Simulation summary

| formula | space group | case | theory | result |
|---|---|---|---|---|
| InSn | P6_3/mmc | - | DFT (PBE) | softest optical mode frequency at q = 0 (negative if unstable) 65.73 cm⁻¹ |
| cesium peroxide (CsO) | Immm | +2% (100) biaxial strain, out-of-plane dimension fixed | DFT (PBEsol) | softest optical mode frequency at q = 0 (negative if unstable) 66.50 cm⁻¹; average electronic part of the relative permittivity 3.214; orientationally averaged refractive index in the long-wavelength limit 1.793 |
| SiGe | P-6m2 | biaxially strained by +1.6% in the (0001) plane | DFT (r2SCAN) | softest optical mode frequency at q = 0 (negative if unstable) 76.84 cm⁻¹ |
| WSSe | P-3m1 | +2.4% [1-100] uniaxial strain, lateral dimensions fixed | GFN1-xTB (tight binding) | softest optical mode frequency at q = 0 (negative if unstable) 20.92 cm⁻¹ |
| CdLa2P2Te | P-6m2 | - | DFT (PBE) | softest optical mode frequency at q = 0 (negative if unstable) 34.24 cm⁻¹; average electronic part of the relative permittivity 8.509 |
| GeSb2Se4 | - | two-dimensional (2D) nanosheet | DFT (PBE) | softest optical mode frequency at q = 0 (negative if unstable) 23.45 cm⁻¹ |
| TiMoSi2 | Pmmm | - | DFT (PBE) | softest optical mode frequency at q = 0 (negative if unstable) -106.4 cm⁻¹ |
| GaB2As3 | Imm2 | - | DFT (r2SCAN) | softest optical mode frequency at q = 0 (negative if unstable) 107.7 cm⁻¹ |
| Ta3Te4 | C2/m | - | PET-OMat-S (machine-learned potential) | softest optical mode frequency at q = 0 (negative if unstable) 63.60 cm⁻¹ |
| WSi2 | P4/mmm | - | DFT (PBEsol) | softest optical mode frequency at q = 0 (negative if unstable) 206.9 cm⁻¹ |
| cubic lanthanum aluminate | Pm-3m | +2% [110] uniaxial strain, lateral dimensions fixed | DFT (PBE) | softest optical mode frequency at q = 0 (negative if unstable) 103.5 cm⁻¹ |
| WHf2SiO8 | Pm | - | PET-OMat-S (machine-learned potential) | softest optical mode frequency at q = 0 (negative if unstable) -167.3 cm⁻¹ |